DFT results

formula; space group; case; functional; remark; result
AgGaTe2; I-42d; P substituting for Ga, 1 in 8; r2SCAN; -; substitution energy E_sub 2.5 eV
BaCa2Mg9; C2/m; copper on the magnesium site (site 2 of 3), 1 of 27 replaced; r2SCAN; -; DOS near EF (about ±0.4 eV) 0.599 states/eV per atom
LaCoC2; Amm2; (010) surface, 11.3 Å film; r²SCAN+rVV10; -; DOS near EF (about ±0.2 eV) 0.267 states/eV per atom
LiLaC2N4; P21/m; Na substituting for Li, 1 in 4; HSE06; -; "calculated maximum bandgap in the neighbourhood of the Fermi energy 4.298 eV; calculated gap between the highest occupied and lowest unoccupied levels 4.298 eV"
MgV2O2F6; C2; neutral interstitial fluorine, vs. pure elements, 33 atoms/cell; PBEsol; -; energy of formation -2.8 eV
Pd3Cu13; Amm2; -; PBEsol; -; DOS near EF (about ±0.4 eV) 0.315 states/eV per atom
RuZn2Si; -; (10-10) thin film, approximately 10 Å thick, indexed in the unit cell of the ordered structure; PBEsol; -; WF 4.4 eV
Zn3In; -; (001) thin film, ≈8 Å thick, In → Pb substitution at the outermost In sites; LDA; doubtful; DOS near EF (about ±0.2 eV) 0.202 states/eV per atom
CaAg2S2; P-3m1; -; HSE06; -; "unit-cell parameter a 4.198 Å; cell parameter along the c axis 6.845 Å; volumetric mass density 5.085 g/cc; mean NN distance 2.682 Å; shortest nearest-neighbor distance 2.633 Å"
CrRu6Pd2; Immm; -; PBEsol; -; volume 13 Å³/atom
CuBi4Te7; P-3m1; germanium on the bismuth site (site 2 of 2), 1 of 12 replaced; rVV10; -; DOS near EF (about ±0.4 eV) 0.548 states/eV per atom
LaYIrGa; Amm2; (010)-oriented surface, 4.2 Å thick film; HISS; -; DOS near EF (about ±0.2 eV) 0.508 states/eV per atom
HfTi4C2N3; I4mm; -; HSE06; -; calculated energy band gap 0.0 eV
HfSn3S5Se3; Pm; 2D sheet, 2 layers thick; r²SCAN+rVV10+SOC; -; cleaving energy 0.3 J/m2
Y2Te3 (yttrium(III) telluride); Fddd; -; SevenNet-l3i5 (machine-learned potential); -; ΔEf -1.4 eV/atom
Sr6RhPt; P-31c; silver on the platinum site, 1 of 4 replaced; HSE06; -; DOS near EF (about ±0.4 eV) 0.542 states/eV per atom
PdCu2Al; F-43m; -; r2SCAN; -; ΔEf -0.4 eV/atom
TlCrC2O6; R-3; -; PBE0; -; "calculated maximum bandgap in the neighbourhood of the Fermi energy 5.085 eV; calculated gap between the highest occupied and lowest unoccupied levels 5.085 eV; highest spin magnetic moment among all atomic sites 2.872 Bohr magnetons"
Ra2LaOsO6; Fm-3m; (110)-oriented surface, 9.1 Å thick film; HSE06; "not the ground state; doubtful: it includes the strain energy of another functional's geometry"; γ_surf 1.3 J/m2
Pt6TeSe5; R32; -; r2SCAN; doubtful: the cell and its end members may not have kept one structure; enthalpy of mixing ΔH_mix from the P63/mmc end members PtTe and PtSe -0.609 meV/atom
Ti2ZnN MAX phase; -; niobium on the titanium site, 1 of 16 replaced; PET-OMAD-S (machine-learned potential); -; substitution energy E_sub 1.0 eV
Cs3KIn6; I-4m2; -; LDA+SOC; doubtful: the cell and its end members may not have kept one structure; enthalpy of mixing ΔH_mix from the I4/mmm end members Cs2In3 and K2In3 4.908 meV/atom
Ir3PtAl4; P4/mmm; neutral H interstitial, 32-atom cell; SCAN; -; DOS near EF (about ±0.4 eV) 0.183 states/eV per atom
TiRuFeGe; F-43m; -; MVS; -; calculated gap between the highest occupied and lowest unoccupied levels 0.000 eV